DFT results

formula, symmetry, system, theory, remark, result, measured
PuRuB4, Cmmm, "Sc substituting for Pu, 1 in 4", DFT (PBEsol), not the ground state, length of lattice vector a 7.285 Å; length of lattice vector b 9.316 Å; c-axis length 3.448 Å; average distance from the impurity site to the 18 nearest atoms 2.747 Å; relative variation of the volume per atom -1.661 %, -
orthorhombic Mg2AuAl, Fmmm, -, DFT (r2SCAN), -, length of lattice vector a 5.837 Å; length of lattice vector b 5.796 Å; c-axis length 8.350 Å; mass per unit volume 6.409 g/cm^3; ⟨d_NN⟩ 2.898 Å; average bond length from Mg to its 12 closest atoms 2.923 Å, -
tetragonal RuAl2, I4/mmm, "cadmium on the aluminum site (Cd_Al), substitution level 1/32", DFT (r2SCAN), -, length of lattice vector a 3.130 Å; c-axis length 8.485 Å; average distance from the impurity site to the 14 nearest atoms 2.845 Å; relative variation of the volume per atom 0.969 %, -
cubic Ag7Cu, Fm-3m, "gold on the copper site (Au_Cu), substitution level 1/4", DFT (PBEsol), -, length of lattice vector a 8.039 Å; average distance from the impurity site to the 12 nearest atoms 2.886 Å; relative variation of the volume per atom 0.934 %, -
trigonal InGa2AsSb2, P3m1, "zinc on the gallium site (Zn_Ga) (site 2 of 4), substitution level 1/12", DFT (r2SCAN), -, length of lattice vector a 4.294 Å; c-axis length 21.53 Å; average distance from the impurity site to the 4 nearest atoms 2.617 Å; relative variation of the volume per atom -0.508 %, -
epsilon-FeSi-type NiSi, -, "gold on the silicon site (Au_Si), substitution level 1/16", DFT (r2SCAN), -, length of lattice vector a 4.486 Å; average distance from the impurity site to the 7 nearest atoms 2.595 Å; relative variation of the volume per atom 1.456 %, -
Rb2CaAgF6, P4/mmm, -, DFT (PBEsol), -, length of lattice vector a 4.388 Å; c-axis length 8.816 Å, -
cubic Y2O3, Ia-3, "Pd substituting for Y (site 1 of 2), 1 in 16", DFT (PBEsol), -, length of lattice vector a 10.50 Å; average distance from the impurity site to the 6 nearest atoms 2.182 Å; relative variation of the volume per atom -1.201 %, -
orthorhombic BeSiN2, Pna21, "Ga substituting for Be, 1 in 8", DFT (r2SCAN), -, length of lattice vector a 5.012 Å; length of lattice vector b 5.785 Å; c-axis length 4.745 Å; average distance from the impurity site to the 4 nearest atoms 1.950 Å; relative variation of the volume per atom 3.159 %, -
V2MoFe, P4/mmm, -, DFT (r2SCAN), -, length of lattice vector a 4.177 Å; c-axis length 2.963 Å, -
tetragonal LaAg6Al2, P4/mmm, "gallium on the aluminum site (Ga_Al), substitution level 1/8", DFT (r2SCAN), -, length of lattice vector a 4.540 Å; c-axis length 8.597 Å; average distance from the impurity site to the 5 nearest atoms 2.611 Å; relative variation of the volume per atom -0.202 %, -
rhombohedral Pb3CdTe4, R-3m, -, DFT (r2SCAN), -, length of lattice vector a 4.540 Å; c-axis length 44.45 Å; mass per unit volume 7.814 g/cm^3; ⟨d_NN⟩ 3.187 Å; closest atom–atom distance 3.090 Å, -
monoclinic La2NiPtO6, C2/m, "aluminum on the nickel site (Al_Ni), substitution level 1/4", DFT (r2SCAN), not the ground state, length of lattice vector a 9.691 Å; length of lattice vector b 5.504 Å; c-axis length 5.651 Å; average distance from the impurity site to the 6 nearest atoms 1.932 Å; relative variation of the volume per atom -0.607 %, -
NiAs-type AlAs, P63/mmc, "sodium on the aluminum site (Na_Al), Na doping level: 2.78%", DFT (r2SCAN), -, length of lattice vector a 3.755 Å; c-axis length 5.958 Å; average distance from the impurity site to the 6 nearest atoms 2.765 Å; relative variation of the volume per atom 0.589 %, -
cubic USi3, Pm-3m, -, DFT (r2SCAN), -, length of lattice vector a 4.007 Å, a = 4.04 Å (Cu3Au type)
K2P2O5F2, C2/c, "Cs substituting for K, 1 in 8", hybrid DFT (HSE06), -, length of lattice vector a 13.14 Å; length of lattice vector b 7.938 Å; c-axis length 7.375 Å; average distance from the impurity site to the 7 nearest atoms 3.078 Å; relative variation of the volume per atom 4.383 %, -